First-principles data

We ran r2SCAN meta-GGA on Pt6Y2P (C2/m, No. 12) and found that its density of states within about 0.4 eV of the Fermi level is 0.356 states/eV per atom.

We ran r²SCAN+SOC on magnesium substituting for indium in InZnAg (P3m1, No. 156) (1/9 substitution) (remark: doubtful) and found that its density of states within about 0.4 eV of the Fermi level is 0.284 states/eV per atom.

We ran DFT (PBEsol) on Rh substituting for Co in Mg2Co3Ga (R-3m) (1 in 12) and found that its density of states within about 0.4 eV of the Fermi level is 0.891 states/eV per atom, its spin polarisation near the Fermi level is -52.85 %, its net spin moment of the cell is 13.08 μB and its largest spin moment on one atom is 1.277 μB.

When VLaN2 (P31, No. 144) is calculated with DFT-LDA, the density of states within about 0.4 eV of the Fermi level is 0.586 states/eV per atom.

When Au substituting for Pd in Ta3Pd2 (I4/mmm) (5.56% Au) is calculated with HISS, the density of states within about 0.4 eV of the Fermi level is 0.496 states/eV per atom.

When Ti2As (Pnma, No. 62) is calculated with r²SCAN+SOC, the density of states within about 0.4 eV of the Fermi level is 0.770 states/eV per atom.

When lead substituting for magnesium in SnTi2Mg (P4/mmm, No. 123) (with 12.5% lead) is calculated with HSE06 hybrid DFT, the density of states within about 0.4 eV of the Fermi level is 0.599 states/eV per atom.

We ran HSE06 hybrid DFT on MgGa5 (C2/m) and found that its density of states within about 0.4 eV of the Fermi level is 0.326 states/eV per atom.

We ran vdW-DF2 on MgTiRh4Zn2 (P4/mmm) and found that its density of states within about 0.4 eV of the Fermi level is 0.418 states/eV per atom.

When sodium substituting for calcium in NiRuCaSi2 (I-4m2, No. 119) (1/5 substitution) is calculated with HSE06 hybrid DFT, the density of states within about 0.4 eV of the Fermi level is 0.281 states/eV per atom.

When Br substituting for B (site 2 of 3) in YB4 (P4/mbm) (6.25% Br) is calculated with TPSS, the density of states within about 0.4 eV of the Fermi level is 0.220 states/eV per atom.

When Al4CuNi3 (Pmmm, No. 47) is calculated with optPBE-vdW, the density of states within about 0.4 eV of the Fermi level is 0.341 states/eV per atom.

We ran r2SCAN meta-GGA on gallium substituting for indium (next to 6 Au and 4 Cu) in In2CuAu3 (P4mm, No. 99) (1/8 substitution) and found that its density of states within about 0.4 eV of the Fermi level is 0.316 states/eV per atom.

When Hf substituting for La in LaPtGe3 (I4mm) (1 in 5) is calculated with HSE12s, the density of states within about 0.4 eV of the Fermi level is 0.246 states/eV per atom.

We ran r²SCAN+SOC on AgAuMgSr (R3m, No. 160) and found that its density of states within about 0.4 eV of the Fermi level is 0.416 states/eV per atom.

We ran r²SCAN+D3(BJ) on cesium substituting for barium (site 1 of 2) in InBa3Sb2O9 (P-3m1, No. 164) (with 11.1% cesium) and found that its density of states within about 0.4 eV of the Fermi level is 0.040 states/eV per atom.